Computed values

Formula & Symmetry & System & Theory & Result \\
\hline
KLiNb$_{2}$O$_{6}$ & R32 & external pressure of 4 GPa & DFT-LDA & hole effective mass (harmonic mean over directions) 1.877 mₑ \\
CaCl$_{2}$ & - & 2D slab, biaxial in-plane strain ε = -1.2% & DFT-LDA & calculated direct band gap 5.817 eV \\